Computed values

YAuZn2Ge [I4mm] was studied in PET-OMat-S (machine-learned potential), where its arithmetic mean of the Voigt and Reuss shear moduli equals 37.77 GPa, its polycrystalline Young's modulus (Hill) equals 98.71 GPa, its elastic tensor component C11 equals 125.0 GPa, its elastic tensor component C12 equals 64.28 GPa, its elastic tensor component C13 equals 59.51 GPa and its elastic tensor component C33 equals 150.9 GPa. SnCa3S4 [P4/mmm] was studied in PET-OMat-S (machine-learned potential), where its arithmetic mean of the Voigt and Reuss shear moduli equals 35.17 GPa, its polycrystalline Young's modulus (Hill) equals 86.88 GPa, its ν_H equals 0.235, its longitudinal sound velocity v_l (polycrystalline) equals 5.639 km/s, its transverse sound velocity v_t of the polycrystalline aggregate equals 3.319 km/s and its Debye temperature from elastic constants equals 380.4 K. La3MgO [Pm-3m] was studied in PET-OMAD-S (machine-learned potential), where its arithmetic mean of the Voigt and Reuss shear moduli equals 16.71 GPa, its polycrystalline Young's modulus (Hill) equals 45.43 GPa, its elastic tensor component C11 equals 82.83 GPa, its elastic tensor component C12 equals 39.12 GPa, its elastic tensor component C44 equals 13.96 GPa and its ν_H equals 0.359. Within PET-MAD-S 1.6 (machine-learned potential), NbTa4HfC6 [P3m1] is found to have an arithmetic mean of the Voigt and Reuss shear moduli of 149.9 GPa, a polycrystalline Young's modulus (Hill) of 375.6 GPa, an elastic tensor component C11 of 448.9 GPa, an elastic tensor component C12 of 136.2 GPa, an elastic tensor component C13 of 182.9 GPa and an elastic tensor component C33 of 380.1 GPa. Within GGA-PBEsol, SnCdAg2SeS3 [Pm] is found to have an arithmetic mean of the Voigt and Reuss shear moduli of 11.78 GPa, a polycrystalline Young's modulus (Hill) of 32.92 GPa, a maximum phonon frequency at Γ (simulation cell) of 328.6 cm^-1, a formation energy referenced to the Pm phases of Ag2CdSnS4 and Ag2CdSnSe4 of 11.10 meV per atom, a ν_H of 0.397 and a longitudinal sound velocity v_l (polycrystalline) of 3.630 km/s. HfNb2TaC4 [Pmmm] was studied in PET-MAD-S 1.6 (machine-learned potential), where its arithmetic mean of the Voigt and Reuss shear moduli equals 166.7 GPa, its polycrystalline Young's modulus (Hill) equals 411.1 GPa, its ν_H equals 0.233, its longitudinal sound velocity v_l (polycrystalline) equals 6.675 km/s, its transverse sound velocity v_t of the polycrystalline aggregate equals 3.937 km/s and its Debye temperature from elastic constants equals 576.2 K. Al6ZnSiN8 [P-42m] was studied in PET-MAD-S 1.6 (machine-learned potential), where its arithmetic mean of the Voigt and Reuss shear moduli equals 129.7 GPa, its polycrystalline Young's modulus (Hill) equals 318.5 GPa, its elastic tensor component C11 equals 300.9 GPa, its elastic tensor component C12 equals 142.0 GPa, its elastic tensor component C13 equals 145.5 GPa and its elastic tensor component C33 equals 286.9 GPa. Pd2AuCu [P4/mmm] was studied in EAM (force field), where its arithmetic mean of the Voigt and Reuss shear moduli equals 44.12 GPa, its polycrystalline Young's modulus (Hill) equals 121.5 GPa, its elastic tensor component C11 equals 195.4 GPa, its elastic tensor component C12 equals 145.9 GPa, its elastic tensor component C13 equals 150.4 GPa and its elastic tensor component C33 equals 201.8 GPa. Within HSE06+D3(BJ), Bi3SbS4Te2 [Pm] is found to have an arithmetic mean of the Voigt and Reuss shear moduli of 24.48 GPa, a polycrystalline Young's modulus (Hill) of 61.19 GPa, a maximum phonon frequency at Γ (simulation cell) of 267.3 cm^-1 and a ν_H of 0.250. TiMoSiGe3 [C2] was studied in PET-OMAD-S (machine-learned potential), where its arithmetic mean of the Voigt and Reuss shear moduli equals 98.91 GPa, its polycrystalline Young's modulus (Hill) equals 242.5 GPa, its ν_H equals 0.226, its longitudinal sound velocity v_l (polycrystalline) equals 6.174 km/s, its transverse sound velocity v_t of the polycrystalline aggregate equals 3.674 km/s and its Debye temperature from elastic constants equals 494.1 K. Within PET-MAD-S 1.6 (machine-learned potential), AlGaIn2Sb4 [Pmm2] is found to have an arithmetic mean of the Voigt and Reuss shear moduli of 24.34 GPa, a polycrystalline Young's modulus (Hill) of 62.03 GPa, a ν_H of 0.274, a Vickers hardness predicted by an empirical model of 3.675 GPa, a longitudinal sound velocity v_l (polycrystalline) of 3.852 km/s and a transverse sound velocity v_t of the polycrystalline aggregate of 2.149 km/s. Within LDA, RbAsS2 [Cc] is found to have an arithmetic mean of the Voigt and Reuss shear moduli of 5.73 GPa, a polycrystalline Young's modulus (Hill) of 15.45 GPa, a ν_H of 0.348, a longitudinal sound velocity v_l (polycrystalline) of 2.762 km/s and a transverse sound velocity v_t of the polycrystalline aggregate of 1.335 km/s.